{"compound": "Ba3Zr2S7", "space_group": "I4/mmm", "system": "holes", "method": "HSE06 + SOC", "highest power factor normalised by the relaxation time at 300 K with a Seebeck coefficient of magnitude no less than 100 microvolts per K [×10¹⁰ W/(m K² s)]": 8.7}
{"compound": "Sb2F7", "space_group": "P2_1/m", "system": "n-type carriers", "method": "HSE06 + SOC", "peak thermoelectric power factor per relaxation time at 900 K [×10¹⁰ W/(m K² s)]": 17}